Calculated properties

| Crystal | Space group | Functional | Shear modulus (Hill average) [GPa] | Young's modulus (Hill average) [GPa] | Elastic constant C11 [GPa] | Elastic constant C12 [GPa] | Elastic constant C13 [GPa] | Elastic constant C33 [GPa] |
|---|---|---|---|---|---|---|---|---|
| chalcopyrite silver indium telluride | - | DFT-PBE | 13.42 | 35.88 | 47.59 | 31.00 | 31.32 | 47.41 |
| LaTe3Y | #156 | MACE-MPA-0 (machine-learned potential) | 10.19 | 28.16 | 55.02 | 37.18 | 32.95 | 45.50 |